4H-SiC/SiO2 heterostructure formed on the polar faces, C vacancy with 3 N in place of 3 Si beside it (charge +3; 3.7 Å into the 4H-SiC from the interface at the Si face (0001) of 4H-SiC; nearest its centre are C at 1.8 Å, N at 2.3 Å and Si at 2.4 Å) in a stack
functional: PBEsol on HSE06 geometries
remark: atoms' shifts narrowly missed their lab check; one small model of the interface; includes a wider rearrangement of the stack; atoms move off their sites
initial-state C 1s binding-energy shift caused by the defect (one atom 1.8 Å from the defect's centre): 3.86 eV
initial-state Si 2p binding-energy shift caused by the defect (one atom 2.4 Å from the defect's centre): 1.55 eV
initial-state C 1s binding-energy shift caused by the defect (one atom 2.6 Å from the defect's centre): 3.83 eV
initial-state C 1s binding-energy shift caused by the defect (one atom 2.9 Å from the defect's centre): 2.39 eV
initial-state C 1s binding-energy shift caused by the defect (one atom 3.0 Å from the defect's centre): 2.37 eV
initial-state Si 2p binding-energy shift caused by the defect (one atom 3.1 Å from the defect's centre): 1.37 eV